trigonal InGaBP$_{3}$ (#156), neutral Ga-on-P antisite (next to 3 B), 24-site supercell, all Δμ = 0 relative to the elemental phases / PBEsol (remark: doubtful) / formation energy E$_{f}$ 0.81 eV
Th2Ni17 (P63/mmc), neutral Ni vacancy (14-fold site), 38-atom cell, Th-rich / r²SCAN / formation energy E$_{f}$ 0.96 eV
trigonal Al$_{3}$PAs$_{2}$ (#156), Ge substituting for P, in-plane biaxial strain of +1.2%, (0001) orientation (pseudocubic {111}), 1-in-4 substitution / PBE0 / theoretical widest gap in the density of states around E$_{F}$ 1.653 eV / theoretical energy of the lowest unoccupied state relative to the highest occupied state 0.000 eV
rhombohedral In$_{3}$Al$_{2}$As$_{4}$Sb (#160), (11-20) slab, 6.5 Å slab / PBE+D3 / IP 4.90 eV
trigonal LiAlS$_{2}$ (#156), (11-20) slab, 7.5 Å slab / PBE / electron affinity 3.55 eV
Hf5ZrSi2O16 (I-4m2) / MACE-MPA-0+D3(BJ) (machine-learned potential) / bulk modulus B$_{0}$ 244 GPa
Al2GaInP2N2 (Pm) / PBE / crystal density 4.109 g/cc / avg. NN distance r$_{NN}$ 2.104 angstrom / a 6.263 angstrom / unit-cell edge length b 3.559 angstrom / cell length c 6.275 angstrom / conventional unit-cell parameter β 108.4 degrees
orthorhombic WHfO$_{4}$ (#47), (100) slab, 7.6 Å slab / optB86b-vdW / average DOS within approximately ±0.2 eV of the Fermi level 0.275 states/eV per atom